Within vdW-DF-cx, a neutral As monovacancy (next to 2 B) in As3B2In2P (space group Cm) (32-atom cell, from the pure elements) (remark: doubtful: it includes the strain energy of another functional's geometry) is found to have a defect formation energy of 0.81 eV. A neutral As vacancy (site 2 of 3) in Ga2AlAs3 (space group Cc) (48-atom cell, from the pure elements) was studied in LDA (remark: doubtful: it includes the strain energy of another functional's geometry), where its defect formation energy equals 3.36 eV. A neutral Co monovacancy (site 1 of 5) in intermetallic IrCo5 (space group Cm) (36-atom cell, Co-rich) was studied in r²SCAN, where its defect formation energy equals 1.73 eV. Within r²SCAN+D3(BJ), a neutral W antisite on the Mo site in tungsten molybdenum sulfide W3MoS8 (space group P-6m2) (48-atom cell, from the pure elements) is found to have a defect formation energy of 0.20 eV. A neutral Mg monovacancy (site 2 of 2) in magnesium molybdenum nitride Mg3MoN4 (space group C2/m) (48-atom cell, from the pure elements) was studied in GGA-PBEsol, where its defect formation energy equals 6.08 eV. A neutral H interstitial in O8Si2SnZn2 (space group C2/m) (26-atom cell, from the pure elements) was studied in GGA-PBEsol, where its defect formation energy equals 0.58 eV. Within r²SCAN+SOC, a neutral Sb-on-Hf antisite in La3HfSb5 (space group P63/mcm) (36-atom cell, from the pure elements) (remark: doubtful: it includes the strain energy of another functional's geometry) is found to have a defect formation energy of 3.12 eV. A neutral O vacancy (site 1 of 2) in Ca2VO3 (space group Immm) (36-atom cell, from the pure elements) was studied in r²SCAN, where its defect formation energy equals 6.45 eV. A neutral O interstitial in Mg14NbGa (space group P-6m2) (32-atom cell, from the pure elements) was studied in r²SCAN, where its defect formation energy equals -4.67 eV. Within LDA, a neutral H interstitial in barium rhodium silicide BaRh2Si9 (space group P-1) (48-atom cell, from the pure elements) (remark: doubtful: it includes the strain energy of another functional's geometry) is found to have a defect formation energy of 0.22 eV. A neutral H interstitial in cesium mercury aluminum fluoride CsHgAlF6 (space group P312) (27-atom cell, from the pure elements) was studied in rVV10 (remark: doubtful: it includes the strain energy of another functional's geometry), where its defect formation energy equals 0.15 eV. A neutral Cl-on-S antisite in Mn2SCl2 (space group C2/m) (30-atom cell, from the pure elements) was studied in rVV10, where its defect formation energy equals 0.42 eV. A neutral Se vacancy (site 1 of 3) in Pt4S2Se3Te3 (space group Pm) (24-atom cell, from the pure elements) was studied in rMS-RPBEl (remark: doubtful: it includes the strain energy of another functional's geometry), where its defect formation energy equals 1.32 eV. A neutral Zr monovacancy in zirconium nickel phosphide ZrNi4P2 (space group P42/mnm) (28-atom cell, from the pure elements) was studied in PET-OMat-S (machine-learned potential), where its defect formation energy equals 3.63 eV. Within LDA, a neutral Sr monovacancy in strontium platinum nickel oxide Sr2PtNiO6 (space group R-3) (40-atom cell, from the pure elements) (remark: doubtful: it includes the strain energy of another functional's geometry) is found to have a defect formation energy of 8.62 eV. Within HSE06, the neutral Ag self-interstitial in intermetallic Ag9ZnIn2 (space group P4/mmm) (24-atom cell, from the pure elements) (remark: doubtful: it includes the strain energy of another functional's geometry) is found to have a defect formation energy of 3.39 eV. A neutral In-on-Ga antisite in In2Ga2S3Se3 (space group C2) (30-atom cell, from the pure elements) was studied in r²SCAN+D4 (remark: doubtful: it includes the strain energy of another functional's geometry), where its defect formation energy equals -0.32 eV. A neutral O interstitial in intermetallic Y3Zn11 (space group C2/m) (28-atom cell, Y-rich) was studied in BLYP (remark: doubtful: it includes the strain energy of another functional's geometry), where its defect formation energy equals -3.40 eV. Within PET-MAD-S 1.6 (machine-learned potential), a neutral Li monovacancy in lithium tin sulfide LiSnS2 (space group R-3m) (28-atom cell, from the pure elements) is found to have a defect formation energy of 1.80 eV. A neutral W vacancy in WMo7 (space group P4/mmm) (32-atom cell, W-rich) was studied in MACE-MPA-0 (machine-learned potential), where its defect formation energy equals 3.00 eV. A neutral Sn antisite on the Te site (next to 2 Hg, 1 Pb and 3 Sn) in lead tin mercury telluride Pb2Sn3HgTe6 (space group P-1) (36-atom cell, from the pure elements) was studied in HSE06 (remark: doubtful: it includes the strain energy of another functional's geometry), where its defect formation energy equals 0.89 eV. Within r²SCAN+SOC, a neutral Hf monovacancy in hafnium zirconium carbide Hf3ZrC4 (space group Pm-3m) (32-atom cell, from the pure elements) (remark: doubtful: the cell's symmetry or starting geometry may have kept it from a lower structure) is found to have a defect formation energy of 9.48 eV. Within PBEsol+D3(BJ), a neutral S vacancy (site 3 of 3) in Zn6S3Se2Te (space group P3m1) (36-atom cell, from the pure elements) (remark: doubtful: it includes the strain energy of another functional's geometry) is found to have a defect formation energy of 4.38 eV. Within r²SCAN, a neutral Ti vacancy in MgTiFe4 (space group F-43m) (24-atom cell, from the pure elements) (remark: doubtful) is found to have a defect formation energy of 3.39 eV.